DFT results

crystal	space group	functional	remark	top zone-centre optical mode [cm-1]
YSc2In2N5	Imm2	r2SCAN	without LO-TO splitting	612